Crystal, Symmetry, Method, Remark, Bulk modulus divided by modulus of rigidity, Longitudinal speed of sound [km s⁻¹], Transverse acoustic velocity [km s⁻¹], vm [km s⁻¹], Debye temperature [K], Glass limit of κ_lat [W/m·K]
Y2ScSbO7, Imma, r2SCAN meta-GGA, -, 1.75, 7.61, 4.34, 4.82, 617, 1.7
hexagonal HfRuSi, P-62m, r2SCAN meta-GGA, "metallic, and in good metals electrons carry most of the heat", 1.84, 5.79, 3.25, 3.62, 432, 1.1
double perovskite Lu2NiMnO6, -, r2SCAN+U, -, 2.11, 6.10, 3.29, 3.67, 499, 1.5
Sr2La2Cu3FeO10, Pbam, r2SCAN+U, "metallic, and in good metals electrons carry most of the heat", 2.12, 6.12, 3.29, 3.68, 472, 1.3